Computed values

* ordered Cs0.5K0.5C [#62]: HISS calculated smallest direct gap 5.384 eV
* D019 Ti3Sn [P63/mmc], (10-11) surface, 10.3 Å film: PBEsol average DOS within approximately ±0.2 eV of the Fermi level 1.353 states/eV per atom
* zircon GdVO4, Zr substitutional on vanadium, 25% Zr-doped: PBEsol calculated width of the largest electronic gap close to E_F 3.022 eV, calculated ε(lowest unoccupied) − ε(highest occupied) 0.000 eV
* Fe2CoGe [#123], neutral vacant Co site, 32-atom host supercell, chemical potentials taken from the elemental phases: PET-OMat-S (machine-learned potential) E_form 0.95 eV